{"compound": "vacuum-separated ZrO₂ (001) slab containing 6 cation planes and constructed from the non-centrosymmetric orthorhombic structure (space group Pca2_1)", "system": "polar axis ∥ c, per 1×2 cell (53 Å²): 2 adsorbed OH⁻ (+P face), 2 adsorbed H⁺ (−P face), 1 Hf_Zr (outermost cation layer, −P face)", "method": "r²SCAN+rVV10", "remark": "not checked against measurements; sensitive to the arrangement of H", "change in E_vac(positive polar face) − E_vac(negative polar face) due to doping [eV]": -0.01}